DFT results

polar Pca2₁ HfO2 with cation-site fractions of 6.25% La and 6.25% V, stress-free, single Hf28La2V2O64 special quasirandom structure, collective polarization reversal through the Pbcm intermediate with oxygen crossing the cation planes
functional: r2SCAN+rVV10
average anion displacement relative to the cations: 0.807 angstrom
path-averaged Z* per anion: -2.05 e

polar orthorhombic (Pca21) Hf0.5Zr0.5O2 with uncompensated vacancies on 1.56% of the O sites, (111) film at -2% biaxial strain, one quasi-random Hf16Zr16O63 cell, uniform polarization reversal with the polar and spacer layers swapping roles
functional: r2SCAN+rVV10
average anion displacement relative to the cations: 0.603 angstrom
path-averaged Z* per anion: -1.99 e

polar orthorhombic (Pca21) HfO2 with Al on 12.5% of the cation sites and compensating vacancies on 3.12% of the O sites, (001) film at 0% biaxial strain, one quasi-random Hf28Al4O62 cell, uniform polarization reversal with oxygen crossing the cation planes, through Pbcm
functional: r2SCAN+rVV10
remark: a more distorted form of the stress-free polar phase is lower
average anion displacement relative to the cations: 0.906 angstrom
path-averaged Z* per anion: -2.03 e